First-principles data

## a-Si3N4 slab terminated by NH2 (4.3 nm⁻²) and NH (4.3 nm⁻²), reaction Mo(CO)6 → MoC6O6(NH2)* (in which the surface's Si-N bond parts, with what it took from the surface in brackets) at a full inhibitor layer of butyltrihydroxysilane (bound by Si(nBu)(OH)3 + NH2* → SiC4H11O3* + NH3; 3.4 per nm²), 1.16 nm² periodic slab, gas held at 10 Pa
transition-state theory on optB88-vdW//r2SCAN+rVV10 results
remark: not checked against measurements; from a constrained structure, not a true saddle; its edge-sharing tetrahedra may be unusually reactive; one patch of a glass that a learned potential made; the slab has a lower form; with estimated vibrations
lg(k/s⁻¹) for the reaction starting from the adsorbed state, 250 °C: -30.4